| crystal | functional | remark | solute segregation energy from the preferred site in bulk rhodium (negative for binding) [eV] |
|---|---|---|---|
| chlorine grain boundary diffusion in fcc rhodium at the Σ9 (221)[1-10] symmetric tilt GB | r²SCAN | this method missed its lab check | -1.22 |